Simulation summary

crystal & space group & functional & net magnetic moment [μB/atom] \\
\hline
Cr1 Fe5 N2 & C2 & GGA-PBE & 1.12 \\
Cl1 Cu4 Na1 O9 P2 & P2_1/c & r²SCAN+rVV10 & 0.00 \\